Task: estimate the r²SCAN+rVV10 result for Hg7Zn8MnSe8S8 (R3m).
Answer: density 6.30 g/cm³, energy above competing phases 77 meV/atom and cohesive energy 2.72 eV/atom

Task: estimate the DD-r²SCANH with spin-orbit coupling result for HgZnGa3As3Se2 (P1).
Answer: calculated band gap 1.3 eV